PBEsol predicts that CrSnF6 in R-3 has a total magnetic moment per atom of 0.46 μB per atom.
r²SCAN predicts that Rb4Au7Sn2 in R-3m, rhombohedral (+0.75% uniaxial strain along [0001]) has an average transverse strain of -0.288 %.
SevenNet-0+D3(BJ) (machine-learned potential) gives GaS (gallium(II) sulfide) in R-3m, rhombohedral (+2.4% biaxial strain in the (0001) plane) a strain energy E_s of 8.967 meV per atom and an average of the two in-plane principal stresses (tension taken as positive) of 2.585 GPa.
LDA predicts that NbTi3Si4 in Pmmm, orthorhombic (+1.5% biaxial strain in the (100) plane) has an average volume per atom of 14.5 A^3/atom.